DFT results

| Formula | Space group | expt. | Method | Formation energy [eV per atom] |
|---|---|---|---|---|
| Zn10Si9As12P4Te4 | I-4 | - | r2SCANh | -0.32 |
| Li2MgTiO4 | Pc | - | r2SCAN | -2.85 |
| Ti2Ni2Sn | P42/mnm | - | r2SCAN | -0.50 |
| C8H8BNF2 | P21 | - | r2SCAN+D4 | -0.21 |
| titanium dioxide(H) | - | TiO2 (phase not stated): formation enthalpy -938.7 kJ/mol, or -3.243 eV/atom (298 K) | r2SCAN+U | -3.24 |
| Mg2CdN2 | I4/mmm | - | r2SCAN | -0.51 |
| Ra8Sn3Bi | Pm-3m | - | r2SCAN | -0.66 |
| LuB3O6 | P63/mmc | - | HSE06 | -2.80 |
| RbAu | F-43m | - | r2SCAN+rVV10 | 0.05 |
| CsNaSn2Sb2 | R-3m | - | r2SCAN+rVV10 | -0.37 |
| Rb3Ag2GaSeS3 | P21/c | - | r2SCAN+rVV10 | -0.94 |
| CsY4BiTe4 | R-3m | - | r2SCAN | -1.51 |
| Hg2TeI2 | P213 | - | r2SCAN+rVV10 | -0.25 |
| La2NdGa3Al2O12 | I41/acd | - | r2SCAN | -3.04 |
| Au3Hg | P63/mmc | Au3Hg (phase not stated): formation enthalpy -2.5 kJ/mol | r2SCAN | 0.04 |
| NiAlO2 | C2/m | - | r2SCAN | -2.24 |